First-principles data

| crystal | symmetry | system | functional | remark | result |
|---|---|---|---|---|---|
| ZrPtGe | F-43m | -3% uniaxial strain along [110], other dimensions held | SevenNet-l3i5 (machine-learned potential) | - | ΔE vs. the undeformed cell 11.57 meV/atom; uniaxial stress (tension positive) -6.250 GPa |
| hcp metallic silver | - | -0.5% biaxial strain in the (0001) plane | EAM (force field) | - | ΔE vs. the undeformed cell 0.540 meV/atom; mean biaxial stress (tension positive) -1.028 GPa |
| 2H-carborundum | P63mc | +0.5% biaxial strain in the (10-10) plane | r2SCAN+rVV10 | - | ΔE vs. the undeformed cell 0.849 meV/atom; mean biaxial stress (tension positive) 2.878 GPa |
| rock-salt strontium monoselenide | - | +3% biaxial strain in the (001) plane | optB88-vdW | - | ΔE vs. the undeformed cell 17.67 meV/atom; mean biaxial stress (tension positive) 2.818 GPa |
| zinc-blende ZnO | - | +4.5% biaxial strain in the (111) plane | RPBE | - | ΔE vs. the undeformed cell 33.44 meV/atom; mean biaxial stress (tension positive) 9.020 GPa |
| GaSc2N3 | I4/mmm | -4.5% uniaxial strain along [001], other dimensions held | MACE-MPA-0 (machine-learned potential) | - | ΔE vs. the undeformed cell 26.69 meV/atom; uniaxial stress (tension positive) -18.71 GPa |
| hexagonal indium mononitride | - | -1.5% biaxial strain in the (0001) plane | PBE | - | ΔE vs. the undeformed cell 5.961 meV/atom; mean biaxial stress (tension positive) -3.792 GPa |
| 2H-germanium carbide | - | +1% biaxial strain in the (0001) plane | GFN1-xTB (tight binding) | - | ΔE vs. the undeformed cell 2.930 meV/atom; mean biaxial stress (tension positive) 3.723 GPa |
| Al (aluminium) | Fm-3m | +0.5% biaxial strain in the (110) plane | PBEsol | doubtful: the k-mesh, or the interpolation on it, may be too coarse | ΔE vs. the undeformed cell 0.185 meV/atom; mean biaxial stress (tension positive) 0.609 GPa |
| antifluorite dilithium selenide | - | +1.6% uniaxial strain along [001] | PET-OMAD-S (machine-learned potential) | - | ΔE vs. the undeformed cell 0.784 meV/atom; uniaxial stress (tension positive) 0.903 GPa |
| cooperite (platinous sulfide) | - | -2.25% uniaxial strain along [001], other dimensions held | revTPSS | - | ΔE vs. the undeformed cell 9.499 meV/atom; uniaxial stress (tension positive) -7.339 GPa |
| SnSiO4 | I-4 | -2.4% uniaxial strain along [001] | PBEsol | - | ΔE vs. the undeformed cell 0.796 meV/atom; uniaxial stress (tension positive) -0.488 GPa |
| wurtzite boron monophosphide | P63mc | -1% biaxial strain in the (0001) plane | PET-OMAD-S (machine-learned potential) | - | ΔE vs. the undeformed cell 3.159 meV/atom; mean biaxial stress (tension positive) -4.425 GPa |
| HfSiC2 | P-4m2 | -1% uniaxial strain along [100] | LDA | - | ΔE vs. the undeformed cell 1.117 meV/atom; uniaxial stress (tension positive) -2.858 GPa |
| ordered Sc0.5Al0.5N | P4/nmm | +1.6% biaxial strain in the (001) plane | r²SCAN | - | ΔE vs. the undeformed cell 6.015 meV/atom; mean biaxial stress (tension positive) 6.070 GPa |
| body-centered cubic molybdenum | - | +3% shear strain between [110] and [001] | MEAM (force field) | - | ΔE vs. the undeformed cell 5.042 meV/atom; τ_shear 3.458 GPa |
| 2H-stannic sulfide | - | +1% biaxial strain in the (0001) plane | PET-MAD-S 1.6+D3(BJ) (machine-learned potential) | - | ΔE vs. the undeformed cell 2.335 meV/atom; mean biaxial stress (tension positive) 1.610 GPa |
| CdZnSe2 | P-4m2 | -2% uniaxial strain along [001] | PBE+D3 | - | ΔE vs. the undeformed cell 1.013 meV/atom; uniaxial stress (tension positive) -0.647 GPa |
| La2O2Te (lanthanum oxytelluride) | I4/mmm | +1.5% biaxial strain in the (001) plane | PET-OMAD-S (machine-learned potential) | - | ΔE vs. the undeformed cell 3.879 meV/atom; mean biaxial stress (tension positive) 1.687 GPa |
| cubic gallium monoarsenide | - | -1.2% uniaxial strain along [110] | PET-OMAD-S (machine-learned potential) | - | ΔE vs. the undeformed cell 1.029 meV/atom; uniaxial stress (tension positive) -1.216 GPa |
| AlGaO3 | R3m | +1.5% biaxial strain in the (0001) plane, other dimensions held | rev-vdW-DF2 | - | ΔE vs. the undeformed cell 5.942 meV/atom; mean biaxial stress (tension positive) 6.391 GPa |
| tetragonal zirconium(IV) oxide | - | +1% uniaxial strain along [110] | PET-OMat-S (machine-learned potential) | - | ΔE vs. the undeformed cell 1.352 meV/atom; uniaxial stress (tension positive) 3.782 GPa |
| ordered Sc0.5Ga0.5N | P3m1 | -3% biaxial strain in the (0001) plane | RPBE | - | ΔE vs. the undeformed cell 19.16 meV/atom; mean biaxial stress (tension positive) -7.847 GPa |
| sinoite (disilicon dinitride oxide) | - | +1% uniaxial strain along [010] | PBEsol | - | ΔE vs. the undeformed cell 0.719 meV/atom; uniaxial stress (tension positive) 2.125 GPa |
| ordered Ga0.5Al0.5N | P4/mmm | -0.75% uniaxial strain along [110] | revPBE+D3(BJ) | - | ΔE vs. the undeformed cell 0.520 meV/atom; uniaxial stress (tension positive) -2.560 GPa |
| Ga2AlN3 | P3m1 | +2% biaxial strain in the (0001) plane, other dimensions held | PBEsol | - | ΔE vs. the undeformed cell 12.77 meV/atom; mean biaxial stress (tension positive) 9.032 GPa |
| layered RhLiO2 | - | +1.6% uniaxial strain along [11-20], other dimensions held | PBEsol | - | ΔE vs. the undeformed cell 1.825 meV/atom; uniaxial stress (tension positive) 4.158 GPa |
| zinc-blende AlP | F-43m | +2% biaxial strain in the (001) plane | PBEsol | - | ΔE vs. the undeformed cell 6.066 meV/atom; mean biaxial stress (tension positive) 2.359 GPa |
| C (carbon) | Fd-3m | +1.6% uniaxial strain along [001] | r²SCAN | - | ΔE vs. the undeformed cell 4.545 meV/atom; uniaxial stress (tension positive) 17.18 GPa |
| sphalerite (zinc monosulfide) | - | -2.4% uniaxial strain along [111], other dimensions held | PBE+D3(BJ) | - | ΔE vs. the undeformed cell 4.249 meV/atom; uniaxial stress (tension positive) -3.008 GPa |
| 2H-elemental silicon | - | +3% biaxial strain in the (0001) plane, other dimensions held | SCAN | - | ΔE vs. the undeformed cell 27.37 meV/atom; mean biaxial stress (tension positive) 6.953 GPa |
| GeSiC2 | R3m | +2% biaxial strain in the (0001) plane | PBEsol | - | ΔE vs. the undeformed cell 13.27 meV/atom; mean biaxial stress (tension positive) 9.027 GPa |